Calculated properties

elementary step HCOOH* → HCOO* + H* on EtCp-covered Ru(0001) (1.9 EtCp nm⁻²), 1.59 nm² surface supercell by harmonic transition-state theory on optB88-vdW//rev-vdW-DF2 (remark: the same calculation in rev-vdW-DF2 missed its lab check on clean surfaces' barriers; any barrier to entering the layer is left out) → decadic logarithm of the reactive sticking coefficient at 300 °C in the absence of blocking by the layer 0.0
the reaction HCOOH* → HCO* + OH* on Ir(111) precovered with 11.6 F per nm², 1.03 nm² cell by harmonic transition-state theory on r2SCAN+rVV10//rev-vdW-DF2 (remark: the same calculation in rev-vdW-DF2 missed its lab check on clean surfaces' barriers; any barrier to entering the layer is left out) → decadic logarithm of the reactive sticking coefficient at 300 °C in the absence of blocking by the layer 0.0
reaction Al(acac)I2* → Al(acac)I* + I* on Al-terminated θ-CuAl2(001), acac: acetylacetonate by harmonic transition-state theory on optB88-vdW//rev-vdW-DF2 (remark: the same calculation in rev-vdW-DF2 missed its lab check on barriers) → base-10 logarithm of the reactive sticking coefficient at 300 °C 0.0
MoO₂Br₂* dissociation to MoO₂Br* + Br* on H/Mo(110) with 10.7 H atoms/nm², 1.12 nm² surface supercell by harmonic transition-state theory on optB88-vdW//rev-vdW-DF2 (remark: the same calculation in rev-vdW-DF2 missed its lab check on clean surfaces' barriers; the layer rearranges into a higher form than its reference, and a lower one may exist; may be too fast, as any rise to the separated fragments isn't counted) → decadic logarithm of the reactive sticking coefficient at 300 °C in the absence of blocking by the layer 0.0